At the r²SCAN level, Sc2Te [P4/nmm, no. 129] (remark: the magnetic order is undecided) shows a maximum on-site magnetic moment of 0.47 μB, a magnetization of 0.00 T, an absolute DOS spin polarization at E_F of 0.00 % and a ferromagnetic stabilization energy relative to the lowest competing magnetic order of -4 meV per magnetic atom.
At the r²SCAN level, Hf10PdC8S4 [P2/m] (remark: the magnetic order is undecided) shows a maximum on-site magnetic moment of 0.29 μB, a magnetization of 0.00 T, an absolute DOS spin polarization at E_F of 0.00 % and a ferromagnetic stabilization energy relative to the lowest competing magnetic order of -1 meV per magnetic atom.
According to r²SCAN, Nb2LaO6 [Pmma, no. 51] (remark: the magnetic order is undecided) has a maximum on-site magnetic moment of 0.10 μB, a magnetization of 0.04 T, an absolute DOS spin polarization at E_F of 52 % and a ferromagnetic stabilization energy relative to the lowest competing magnetic order of 3 meV per magnetic atom.
At the r²SCAN level, Al3Ga32CdN36 [P3m1, no. 156] (remark: the magnetic order is undecided) shows a maximum on-site magnetic moment of 0.15 μB, a magnetization of 0.01 T and an absolute DOS spin polarization at E_F of 70 %.